Computed values

1. amorphous SrTiO3, reaction Sr-O + H2 → Sr-H + H-O of one molecule with one Sr-O bond, at one 2.54 Å bond picked for a low transition state, with the attacked Sr bonded to 7 O, and the leaving O to 1 Ti and 3 Sr at angles of 100°, 104° and 146° to the bond: PBE0-D3(BJ) on r2SCAN+rVV10 geometries (remark: not checked against measurements; a learned potential made the glass; other bonds change too; the search is unsure in glasses with a metal) E(pre-reaction complex) − E(empty glass) − E(free molecule) -0.08 eV